Calculated properties

Within MACE-MPA-0 (machine-learned potential), V2Mo3 (space group R-3m) is found to have a lowest optical phonon at the zone centre (negative if imaginary) of 199.1 cm⁻¹.
Within PET-OMat-S (machine-learned potential), HfMnCoSn (space group F-43m) is found to have a lowest optical phonon at the zone centre (negative if imaginary) of 161.7 cm⁻¹.
Within DFT-PBEsol, BeCd2Se2Te (space group P3m1) is found to have a lowest optical phonon at the zone centre (negative if imaginary) of 32.68 cm⁻¹.
Mo2Al3 (space group I4/mmm) was studied in MACE-MPA-0 (machine-learned potential), where its lowest optical phonon at the zone centre (negative if imaginary) equals 121.9 cm⁻¹.
CdHgZnSe3 (space group P3m1) was studied in DFT (LDA), where its lowest optical phonon at the zone centre (negative if imaginary) equals 12.98 cm⁻¹.
Pb2ZrO2Se2 (space group I4/mmm) was studied in DFT-PBEsol, where its lowest optical phonon at the zone centre (negative if imaginary) equals 30.93 cm⁻¹, its mean electronic relative permittivity equals 13.23 and its long-wavelength refractive index (mean over directions) equals 3.637.
C10H4F3NO2S (space group P21/c) (at 6 GPa) was studied in rVV10, where its lowest optical phonon at the zone centre (negative if imaginary) equals 28.97 cm⁻¹.
Ba2HgSe2F2 (space group P-4m2) was studied in DFT-PBEsol, where its lowest optical phonon at the zone centre (negative if imaginary) equals 46.27 cm⁻¹.
Within optB88-vdW, MgPd2Ag (space group Fm-3m) is found to have a lowest optical phonon at the zone centre (negative if imaginary) of 118.9 cm⁻¹.
A sheet of GeSeTe (+1% biaxial strain in its plane) was studied in SevenNet-0 (machine-learned potential), where its lowest optical phonon at the zone centre (negative if imaginary) equals 63.75 cm⁻¹.
Within PET-MAD-S 1.6+D3(BJ) (machine-learned potential), AgCoO2 (space group R-3m) is found to have a lowest optical phonon at the zone centre (negative if imaginary) of -27.25 cm⁻¹.
Within DFT-PBEsol, BeZnSeTe (space group Pmm2) (-1% biaxial strain in the (010) plane) is found to have a lowest optical phonon at the zone centre (negative if imaginary) of 80.11 cm⁻¹, a mean electronic relative permittivity of 7.617 and a long-wavelength refractive index (mean over directions) of 2.760.
ScBiH2ClI3 (space group P3m1) was studied in rVV10, where its lowest optical phonon at the zone centre (negative if imaginary) equals -66.76 cm⁻¹.
Cs2UO4 (space group I4/mmm) (+2.25% biaxial strain in the (001) plane, other dimensions held) was studied in DFT-PBEsol, where its lowest optical phonon at the zone centre (negative if imaginary) equals 60.75 cm⁻¹, its mean electronic relative permittivity equals 4.039, its long-wavelength refractive index (mean over directions) equals 2.010 and its birefringence (extraordinary less ordinary index) equals -0.260.
FeCoPtNi5 (space group Pmm2) was studied in PET-OMat-S (machine-learned potential), where its lowest optical phonon at the zone centre (negative if imaginary) equals 118.2 cm⁻¹.
Hf4Ru5Ga (space group P4/mmm) was studied in DFT-PBEsol, where its lowest optical phonon at the zone centre (negative if imaginary) equals 49.62 cm⁻¹.
Within SevenNet-l3i5 (machine-learned potential), Ga2Al5Sb7 (space group R3m) is found to have a lowest optical phonon at the zone centre (negative if imaginary) of 22.39 cm⁻¹.
TiSSe (space group I212121) (+2% uniaxial strain along [010], other dimensions held) was studied in DFT-PBEsol, where its lowest optical phonon at the zone centre (negative if imaginary) equals 51.08 cm⁻¹, its mean electronic relative permittivity equals 8.503 and its long-wavelength refractive index (mean over directions) equals 2.916.
Experimentally, SiO2 (P3121) has an electronic permittivity of 2.4 (α-quartz), a refractive index of 1.54 (quartz, rounded) and a size of the birefringence of 0.009 (quartz, amethyst quartz). Within DFT-PBEsol, α-quartz SiO2 (space group P3121) is found to have a lowest optical phonon at the zone centre (negative if imaginary) of 121.5 cm⁻¹, a mean electronic relative permittivity of 2.481, a long-wavelength refractive index (mean over directions) of 1.575 and a birefringence (extraordinary less ordinary index) of 0.010.
Zr4MoIr3 (space group I4/mmm) was studied in PET-OMat-S (machine-learned potential), where its lowest optical phonon at the zone centre (negative if imaginary) equals 75.08 cm⁻¹.
Ir2CoAl3 (space group P4/mmm) was studied in DFT-PBEsol, where its lowest optical phonon at the zone centre (negative if imaginary) equals 99.89 cm⁻¹.
Ru4Ir5 (space group I4/mmm) was studied in DFT-PBEsol, where its lowest optical phonon at the zone centre (negative if imaginary) equals 129.6 cm⁻¹.
Within SevenNet-0 (machine-learned potential), Li2YScSe4 (space group P2/m) is found to have a lowest optical phonon at the zone centre (negative if imaginary) of 66.19 cm⁻¹.
TaMo6 (space group I4/mmm) was studied in EAM (force field), where its lowest optical phonon at the zone centre (negative if imaginary) equals 83.41 cm⁻¹.